Compound  Space group  Case  Method  Result
Ta3Nb4Mn  P4/mmm  (110) surface, 4.5 Å film  DFT-PBEsol  density of states within about 0.2 eV of the Fermi level 1.426 states/eV per atom; spin polarisation near the Fermi level 0.20 %; largest spin moment on one atom 0.862 μB
tetragonal Ba2ScO4  I4/mmm  -  HSE03  density of states within about 0.2 eV of the Fermi level 0.891 states/eV per atom